DFT results

DFT (r2SCAN) run on BaAg4O3 (R-3m) (remark: the magnetic order is undecided) finished: net magnetic moment μ = 0.02 μ_B/atom
r²SCAN+rVV10 run on In2SnS5 (P-1) finished: net magnetic moment μ = 0.00 μ_B/atom
hybrid DFT (HSE06) run on barium cerate (Pnma) finished: net magnetic moment μ = 0.00 μ_B/atom
DFT (r2SCAN) run on TiInC (P3m1) finished: net magnetic moment μ = 0.00 μ_B/atom
DFT (r2SCAN) run on NiSi9 (P-3m1) finished: net magnetic moment μ = 0.00 μ_B/atom
r²SCANh run on Ba12Lu5Bi9O42 (C2/m) finished: net magnetic moment μ = 0.00 μ_B/atom
DFT (r2SCAN) run on TlYbZnCl7 (P-1) (remark: the magnetic order is undecided) finished: net magnetic moment μ = 0.05 μ_B/atom
DFT (r2SCAN) run on CoInO3 (Cmcm) (remark: the magnetic order is undecided) finished: net magnetic moment μ = 0.00 μ_B/atom